Computed values

formula & space group & system & functional & result \\
\hline
In2Ga4P3Sb3 & Pmm2 & - & PBEsol & density of states within about 0.4 eV of the Fermi level 0.053 states/eV per atom \\
Mg-Ag-Cd compound MgAg2Cd & Fm-3m & (110) surface, d_slab = 9.3 Å & PBEsol & work function 4.28 eV \\
SnSiGeO6 & P1 & - & r2SCAN & volume 14.3 Å³/atom \\
delta-hafnium nitride & - & - & r2SCAN & density of states within about 0.4 eV of the Fermi level 0.272 states/eV per atom \\